Calculated properties

Crystal  Symmetry  Case  Theory  Remark  Result
Al3B2P3As2  R3m  -  HSEsol  -  computed minimum direct band gap 1.357 eV; mh* (harmonic average over directions) 0.350 m₀; Voigt–Reuss–Hill shear modulus 62.91 GPa; isotropic Young's modulus in the Voigt–Reuss–Hill (VRH) scheme 157.0 GPa; second-order elastic constant C11 185.9 GPa; second-order elastic constant C12 52.31 GPa
CuGaC4P2N2  Cmm2  -  r2SCAN+D3(BJ)-ATM  doubtful: it relaxed to a cell whose proportions differ from the given one's by over 8%  me* 1.75 m₀
Rb4Au4Se2TeS  Imm2  at 6 GPa  DFT-PBEsol  without LO-TO splitting  maximum zone-center phonon frequency (no LO-TO splitting) 359 1/cm
Y2Ga  I4/mcm  -  DFT (LDA)  doubtful: it includes the strain energy of another functional's geometry  formation enthalpy -0.4 eV atom⁻¹